{"formula": "amorphous TeO2", "case": "Mo on Te's site, mean over sites", "xc": "r2SCAN meta-GGA", "remark": "the same calculation in HSE06 failed its lab check; a learned potential made the glass", "(2+/+) defect level above the top of the valence band [eV]": 1.87, "(+/0) defect level above the top of the valence band [eV]": 1.74, "(0/-) defect level above the top of the valence band [eV]": 2.33, "(2+/0) defect level above the top of the valence band [eV]": 1.81, "(+/-) defect level above the top of the valence band [eV]": 2.04, "(2+/-) defect level above the top of the valence band [eV]": 1.98}
{"formula": "non-crystalline O0.6La0.4", "case": "gadolinium incorporated on the lanthanum site (Gd_{La}), mean over sites", "xc": "HSE06 hybrid DFT", "remark": "this method failed its lab check; a learned potential made the glass", "(+/0) defect level above the top of the valence band [eV]": 0.64, "(+/0) defect level below the bottom of the conduction band [eV]": 4.11}
{"formula": "amorphous ZnSnO3", "case": "Ge on Zn's site, mean over sites", "xc": "r2SCAN meta-GGA", "remark": "the same calculation in HSE06 failed its lab check; a learned potential made the glass", "(2+/0) defect level above the top of the valence band [eV]": 1.73}
{"formula": "non-crystalline O0.7143Ta0.2857", "case": "carbon interstitial (C_{i}), mean over sites", "xc": "r2SCAN meta-GGA", "remark": "the same calculation in HSE06 failed its lab check; a learned potential made the glass", "(2-/3-) defect level above the top of the valence band [eV]": 3.41, "(3-/4-) defect level above the top of the valence band [eV]": 2.73, "(4+/2+) defect level above the top of the valence band [eV]": 2.20, "(2+/0) defect level above the top of the valence band [eV]": 3.03, "(+/-) defect level above the top of the valence band [eV]": 2.96, "(0/2-) defect level above the top of the valence band [eV]": 3.00}
{"formula": "non-crystalline O0.6667Hf0.1667Si0.1667", "case": "cerium incorporated on the silicon site (Ce_{Si}), mean over sites", "xc": "HSE06 hybrid DFT", "remark": "this method failed its lab check; a learned potential made the glass", "(0/-) defect level above the top of the valence band [eV]": 3.38, "(0/-) defect level below the bottom of the conduction band [eV]": 2.56}
{"formula": "non-crystalline O0.6La0.2Al0.2", "case": "carbon incorporated on the oxygen site (C_{O}), mean over sites", "xc": "HSE06 hybrid DFT", "remark": "this method failed its lab check; a learned potential made the glass", "(+/2-) defect level above the top of the valence band [eV]": 3.62, "(+/2-) defect level below the bottom of the conduction band [eV]": 1.65}
{"formula": "amorphous SiO2", "case": "electrons trapped by the film itself, mean over sites", "xc": "HSE06 hybrid DFT", "remark": "this method failed its lab check; a learned potential made the glass; HSE06 spreads holes too much in silica; often metastable", "(0/-) defect level above the top of the valence band [eV]": 7.68, "(0/-) defect level below the bottom of the conduction band [eV]": -0.19}
{"formula": "non-crystalline O0.6667Ge0.3333", "case": "cobalt incorporated on the germanium site (Co_{Ge}), mean over sites", "xc": "r2SCAN meta-GGA", "remark": "the same calculation in HSE06 failed its lab check; a learned potential made the glass", "(+/0) defect level above the top of the valence band [eV]": 0.20, "(0/-) defect level above the top of the valence band [eV]": 2.23, "(-/2-) defect level above the top of the valence band [eV]": 4.04}